* Cs2TeI4Cl2 (C2/m): the RPA on the volume (on r2SCAN's orbitals) equilibrium volume V$_0$ within the random phase approximation (RPA) 40.41 Å³ per atom
* LaO(O$_2$) (Cmcm): r2SCAN B$_0$ 98 GPa
* Ni$_2$WO$_5$ (P$\bar{1}$): r2SCAN+U largest local moment 1.70 μ_B, spontaneous magnetization 0.00 T, energy of the lowest non-ferromagnetic order relative to the ferromagnetic state -12 meV per magnetic atom
* Hg$_4$Po$_3$Te (P3$_1$21): r2SCAN+rVV10 atomic volume 32 Å³ per atom
* CoGaGe$_2$ (P4/nmm): r2SCAN ΔE$_f$ 0.0 eV/atom
* YMnO$_2$(BO$_3$) (P$\bar{1}$): r2SCAN+U ΔE$_f$ -2.8 eV/atom
* Li$_{12}$MnO$_7$ (Pnma): r2SCAN+U calculated direct band gap 2.73 eV
* Sr$_2$CaH$_6$ (Pnma): r2SCAN, from the elastic constants compressional wave speed in the polycrystal 5.17 km s⁻¹, polycrystalline shear wave velocity v$_s$ 3.08 km s⁻¹, elastic Debye temperature 423 K
* CsMn4NCl6 (Pm): r2SCAN+U+rVV10 largest local moment 3.90 μ_B, spontaneous magnetization 0.00 T, energy of the lowest non-ferromagnetic order relative to the ferromagnetic state -129 meV per magnetic atom
* HgNiTi$_2$O$_6$ (R$\bar{3}$): r2SCAN+U (remark: the magnetic order is undecided) largest local moment 1.70 μ_B, spontaneous magnetization 0.21 T, energy of the lowest non-ferromagnetic order relative to the ferromagnetic state 0.0 meV per magnetic atom
* ScMg$_2$Si$_2$ (Pmc2$_1$): r2SCAN ΔE$_f$ -0.4 eV/atom
* Li3BaSr2Bi3 (P63/mcm): r2SCAN+rVV10 total magnetic moment per atom 0.0 μB/atom